Simulation summary

With DFT-PBEsol, we obtain for Ca2AuP in R3m a computed minimum direct band gap of 0.540 eV. Calculations on InSc3N4 in R3m, rhombohedral (+3.6% biaxial strain in the (0001) plane) with evGW0@r2SCAN yield a computed minimum direct band gap of 2.489 eV.